Task: estimate the r²SCAN+rVV10 result for the reaction SiH3CH3(g) → SiH2CH3* + H* (dissociative adsorption; SiH2CH3 goes to the Ge rest atom and H to the Ge adatom) at an adatom and the nearest rest atom (bare Ge and bare Ge) on clean Ge(111)-(2×2) with adatoms (1.66 nm² cell).
Answer: zero-point energy correction to the activation energy from the adsorbed state -0.06 eV, change in the transition-state energy on including ZPE, versus separated reactants -0.04 eV, ZPE correction to the adsorption energy of the unreacted adsorbed state 0.02 eV and ZPE(product) − ZPE(separated reactants) 0.01 eV

Q: What does r²SCAN+rVV10 give for the etch step (*Si)2(*SiH)Si(NH2) + HF(g) → (*Si)2SiF(NH2) + *SiH2 (HF breaking the Si-Si dimer bond) on (100)-oriented silicon (2×1 surface, 1 NH2 + 1 H on each dimer, all NH2 on one side of the dimer row) (1.18 nm² cell)?
A: The ZPE correction to the activation energy from the adsorbed state is -0.18 eV, the transition-state ZPVE relative to that of the separated reactants is -0.08 eV, the zero-point energy correction to the adsorption energy prior to reaction is 0.1 eV and the ZPE correction to ΔE_rxn (product relative to separated reactants) is 0.03 eV.

Task: estimate the r²SCAN+rVV10 result for the reaction SiH3CH3(g) → SiH2CH3* + H* (dissociative adsorption) at the two atoms of one dimer (bare Ge and bare Ge) on clean germanium-terminated silicon (001) surface, 2×1 (2.36 nm² cell).
Answer: zero-point energy correction to the activation energy from the adsorbed state -0.04 eV, change in the transition-state energy on including ZPE, versus separated reactants -0.02 eV, ZPE correction to the adsorption energy of the unreacted adsorbed state 0.02 eV and ZPE(product) − ZPE(separated reactants) 0.03 eV

Q: What does r²SCAN+rVV10 give for the etch step (*O)2SiF2 + HF(g) → (*O)SiF3 + *OH (HF breaking the Si-O back bond) on α-quartz SiO2(0001) surface with 9.7 F atoms/nm² (1.44 nm² cell)?
A: The ZPE correction to the activation energy from the adsorbed state is -0.06 eV, the transition-state ZPVE relative to that of the separated reactants is 0.01 eV, the zero-point energy correction to the adsorption energy prior to reaction is 0.06 eV and the ZPE correction to ΔE_rxn (product relative to separated reactants) is 0.09 eV.

Task: estimate the r²SCAN+rVV10 result for the reaction SiH3* + H* → SiH2* + H2(g) (elimination from an adsorbed fragment; the group's H leaves with the other site's H) at two neighbouring atoms of a step's edge (Si-SiH3 and Si-H) on otherwise H-covered 4H-SiC(000-1) with bilayer steps (2.62 nm² cell).
Answer: zero-point energy correction to the activation energy -0.14 eV and zero-point vibrational energy (ZPVE) correction to the reaction energy for forming the separated products -0.17 eV

Task: estimate the r²SCAN+rVV10 result for the etch step CH3Cl(g) → CH3 (on 1 O) + Cl (on 1 Hf) (CH3Cl breaking its C-Cl bond) on bare a-HfO2 (1.19 nm² cell) (remark: one patch of a glass that a learned potential made).
Answer: zero-point correction to the activation barrier from the adsorbed state -0.03 eV, difference in zero-point vibrational energy between the transition state and the separated reactants 0.02 eV, ZPE correction to the adsorption energy before reaction 0.05 eV and ZPVE correction to ΔE_rxn (product relative to separated reactants) 0.06 eV